First-principles data

PBEsol predicts that RuTiS4 (Cmmm) (at 2.5 GPa) has a lattice constant a of 7.779 Å, a lattice constant b of 7.832 Å, a lattice constant c of 3.465 Å, a density of 4.361 g/cm³ and a mean distance to the nearest neighbour of 2.314 Å.

EAM (force field) gives AlCo₃Cu₄ (P3m1, #156) a volume of 12.0 Å³/atom.